First-principles data

formula, system, method, remark, nuclear quadrupole coupling constant (NQCC) of gallium-69 [MHz], electric field gradient asymmetry parameter, net unpaired spin inside the atomic Voronoi polyhedron [electrons], site-projected net spin of s character (PAW sphere) [electrons], atomic d spin population ρ_d (PAW sphere) [electrons]
gallium nitride, "Au dopant on a Ga site, charge 0, spin 1, about Cs symmetry, nucleus: Ga with 4 N at 1.93 to 1.96 Å, 3.12 Å from the atom with the most spin, mean of 2 alike", HSE, the ground state is unsure, 6.02, 0.51, 0.004, -0.001, 0.004